amorphous gallium-zinc oxide (1:2 Ga:Zn), O atom (bonded to 2 Ga and 2 Zn at 1.88 to 2.09 Å), defect-free, melt-quenched sample 2 / r²SCAN (remark: such values missed their lab check; a learned potential made the glass) / ¹⁷O QCC (C_Q): -1.78 MHz / quadrupolar asymmetry: 0.67
amorphous In-Ga-Zn oxide (In:Ga:Zn = 4:2:3), O atom (bonded to 3 In and 1 Zn; 3.63 Å from the defect) at interstitial H (charge -1; as H on metal; nearest metals In at 1.9 Å, Ga at 2.0 Å, Ga at 2.1 Å, Ga at 2.8 Å and Zn at 3.4 Å) / r²SCAN (remark: such values missed their lab check; a learned potential made the glass; usually not the lowest form at this charge) / ¹⁷O QCC (C_Q): 1.34 MHz / quadrupolar asymmetry: 0.51
a-InGaZnO (In:Ga:Zn = 2:1:1), O atom (bonded to 2 In and 2 Zn; 3.22 Å from the defect) at interstitial H (charge -1; as H on metal; nearest metals In at 1.8 Å, In at 2.3 Å, Zn at 2.4 Å, Zn at 3.0 Å and Zn at 3.1 Å) / r²SCAN (remark: such values missed their lab check; a learned potential made the glass; usually not the lowest form at this charge; the sign means little, as η is near 1) / ¹⁷O QCC (C_Q): -1.67 MHz / quadrupolar asymmetry: 0.92
low-density amorphous InGaZnO$_4$ (5.53 g/cm³), O atom (bonded to 2 Ga and 1 Zn at 1.82 to 2.03 Å) (the higher in coupling of 2 such), defect-free, melt-quenched sample 8 / r²SCAN (remark: such values missed their lab check; a learned potential made the glass) / ¹⁷O QCC (C_Q): 5.30 MHz / quadrupolar asymmetry: 0.75
a-InGaZnO (In:Ga:Zn = 3:1:2), O atom (bonded to 3 In; 3.72 Å from the defect) at interstitial H (charge -1; as H on metal; nearest metals Ga at 1.8 Å, In at 1.8 Å, Zn at 2.9 Å, In at 3.0 Å and In at 3.3 Å) / HSE06 on r2SCAN geometries (remark: such values missed their lab check; a learned potential made the glass; usually not the lowest form at this charge; the sign means little, as η is near 1) / ¹⁷O QCC (C_Q): 3.45 MHz
amorphous indium-gallium oxide (1:1 In:Ga), O atom (bonded to 3 In and 1 Ga at 1.86 to 2.23 Å), defect-free, melt-quenched sample 4 / LAK on r2SCAN geometries (remark: such values missed their lab check; a learned potential made the glass) / ¹⁷O QCC (C_Q): 2.06 MHz
amorphous In-Ga-Zn oxide (In:Ga:Zn = 2:1:2), O atom (bonded to 3 In and 1 Zn; 2.26 Å from the defect) at an O vacancy holding one H (charge -1; as H on metal; the missing O was bonded to 3 In and 1 Ga; nearest metals Ga at 1.6 Å, In at 2.2 Å, In at 2.4 Å, In at 2.5 Å and Ga at 3.4 Å) / r²SCAN (remark: such values missed their lab check; a learned potential made the glass; it may ionize in a larger cell; metals trap two of the electrons, and in HSE06 such forms are almost never as stable as charge +1; includes a lasting rearrangement of the glass) / ¹⁷O QCC (C_Q): 3.11 MHz / quadrupolar asymmetry: 0.22
amorphous In-Zn oxide (In:Zn = 1:3), O atom (bonded to 5 Zn; to 4 Zn without the defect; 3.75 Å from the defect) at interstitial H (charge -1; as a hydroxyl; nearest metals Zn at 2.2 Å, Zn at 2.4 Å, Zn at 2.4 Å, Zn at 2.4 Å and Zn at 2.4 Å) / r²SCAN (remark: such values missed their lab check; a learned potential made the glass; it may ionize in a larger cell; metals trap two of the electrons, and in HSE06 such forms are almost never as stable as charge +1) / ¹⁷O QCC (C_Q): 2.63 MHz / quadrupolar asymmetry: 0.58
amorphous indium-zinc oxide (1:2 In:Zn), O atom (bonded to 3 In and 1 Zn; 3.71 Å from the defect) at an O vacancy (charge +2; the missing O was bonded to 4 In; nearest metals In at 2.4 Å, In at 2.4 Å, In at 2.5 Å, In at 2.7 Å and Zn at 3.0 Å) / HSE06 on r2SCAN geometries (remark: such values missed their lab check; a learned potential made the glass; the structure isn't a minimum in HSE06) / ¹⁷O QCC (C_Q): 2.67 MHz
amorphous indium-gallium oxide (1:5 In:Ga), O atom (bonded to 1 In and 2 Ga; 3.17 Å from the defect) at interstitial H (charge -1; as a hydroxyl; nearest metals Ga at 2.6 Å, Ga at 2.6 Å, In at 2.8 Å, Ga at 3.1 Å and Ga at 3.1 Å) / LAK on r2SCAN geometries (remark: such values missed their lab check; a learned potential made the glass; metals trap two of the electrons, and in HSE06 such forms are almost never as stable as charge +1) / ¹⁷O QCC (C_Q): 4.42 MHz
a-InGaZnO (In:Ga:Zn = 4:1:1), O atom (bonded to 2 In, 1 Ga and 1 Zn at 1.95 to 2.22 Å), defect-free, melt-quenched sample 4 / LAK on r2SCAN geometries (remark: such values missed their lab check; a learned potential made the glass; the sign means little, as η is near 1) / ¹⁷O QCC (C_Q): 1.37 MHz
amorphous In-Ga-Zn oxide (In:Ga:Zn = 10:1:1), O atom (bonded to 3 In and 1 Zn; 3.55 Å from the defect) at interstitial H (charge -1; as a hydroxyl; nearest metals In at 2.6 Å, In at 2.6 Å, In at 2.6 Å, In at 2.7 Å and In at 3.4 Å) / HSE06 on r2SCAN geometries (remark: such values missed their lab check; a learned potential made the glass; it may ionize in a larger cell; metals trap two of the electrons, and in HSE06 such forms are almost never as stable as charge +1) / ¹⁷O QCC (C_Q): -1.26 MHz
a-InGaZnO (In:Ga:Zn = 1:3:2), O atom (bonded to 1 In, 2 Ga and 1 Zn at 1.90 to 2.24 Å), defect-free, melt-quenched sample 2 / HSE06 on r2SCAN geometries (remark: such values missed their lab check; a learned potential made the glass; the sign means little, as η is near 1) / ¹⁷O QCC (C_Q): -2.32 MHz
a-InGaZnO (In:Ga:Zn = 5:1:3), O atom (bonded to 3 In and 1 Zn at 2.12 to 2.23 Å), defect-free, melt-quenched sample 2 / LAK on r2SCAN geometries (remark: such values missed their lab check; a learned potential made the glass) / ¹⁷O QCC (C_Q): 2.71 MHz
a-InGaZnO (In:Ga:Zn = 2:3:1), O atom (bonded to 2 In and 2 Ga; 3.77 Å from the defect) at interstitial H (charge -1; as H on metal; nearest metals Zn at 1.6 Å, Ga at 1.9 Å, Zn at 2.3 Å, Ga at 2.8 Å and Ga at 3.0 Å) / HSE06 on r2SCAN geometries (remark: such values missed their lab check; a learned potential made the glass; usually not the lowest form at this charge) / ¹⁷O QCC (C_Q): -2.58 MHz
a-InGaZnO (In:Ga:Zn = 3:2:1), O atom (bonded to 3 In at 2.00 to 2.16 Å) (the higher in coupling of 2 such), defect-free, melt-quenched sample 1 / HSE06 on r2SCAN geometries (remark: such values missed their lab check; a learned potential made the glass) / ¹⁷O QCC (C_Q): 5.56 MHz
amorphous indium-gallium oxide (1:2 In:Ga), O atom (bonded to 1 In and 2 Ga; 2.75 Å from the defect) at an O vacancy holding one H (charge +1; as H on metal; the missing O was bonded to 2 In and 1 Ga; nearest metals Ga at 1.9 Å, In at 2.2 Å, In at 2.4 Å, Ga at 3.0 Å and Ga at 3.4 Å) / LAK on r2SCAN geometries (remark: such values missed their lab check; a learned potential made the glass) / ¹⁷O QCC (C_Q): 5.99 MHz
a-InGaZnO (In:Ga:Zn = 1:1:4), O atom (bonded to 1 Ga and 3 Zn; 2.89 Å from the defect) at interstitial H (charge -1; as H on metal; nearest metals Ga at 1.5 Å, In at 2.3 Å, Zn at 2.5 Å, Zn at 2.5 Å and Zn at 3.1 Å) / HSE06 on r2SCAN geometries (remark: such values missed their lab check; a learned potential made the glass; usually not the lowest form at this charge; includes a lasting rearrangement of the glass) / ¹⁷O QCC (C_Q): -3.36 MHz
a-InGaZnO (In:Ga:Zn = 2:2:1), O atom (bonded to 2 Ga and 1 Zn; 3.95 Å from the defect) at interstitial H (charge +1; as a hydroxyl; nearest metals Zn at 2.4 Å, Zn at 2.6 Å, In at 2.7 Å, In at 2.7 Å and In at 2.8 Å) / LAK on r2SCAN geometries (remark: such values missed their lab check; a learned potential made the glass) / ¹⁷O QCC (C_Q): 5.98 MHz
In$_2$O$_3$ in the amorphous state, O atom (bonded to 3 In at 2.09 to 2.23 Å), defect-free, melt-quenched sample 1 / HSE06 on r2SCAN geometries (remark: such values missed their lab check; a learned potential made the glass) / ¹⁷O QCC (C_Q): 2.32 MHz
a-InGaZnO (In:Ga:Zn = 1:2:1), O atom (bonded to 2 In, 1 Ga and 1 Zn; 3.56 Å from the defect) at interstitial H (charge -1; as a hydroxyl; nearest metals Ga at 2.3 Å, In at 2.4 Å, Ga at 2.6 Å, Zn at 2.6 Å and In at 2.6 Å) / HSE06 on r2SCAN geometries (remark: such values missed their lab check; a learned potential made the glass; metals trap two of the electrons, and in HSE06 such forms are almost never as stable as charge +1; includes a lasting rearrangement of the glass) / ¹⁷O QCC (C_Q): -1.55 MHz
a-InGaZnO (In:Ga:Zn = 5:1:6), O atom (bonded to 3 In and 1 Zn; to 2 In and 1 Zn without the defect; 3.42 Å from the defect) at an O vacancy holding one H (charge -1; as H on metal; the missing O was bonded to 2 In and 2 Zn; nearest metals Zn at 2.0 Å, Zn at 2.1 Å, In at 2.1 Å, In at 2.3 Å and In at 3.7 Å) / LAK on r2SCAN geometries (remark: such values missed their lab check; a learned potential made the glass; metals trap two of the electrons, and in HSE06 such forms are almost never as stable as charge +1; includes a lasting rearrangement of the glass) / ¹⁷O QCC (C_Q): 1.78 MHz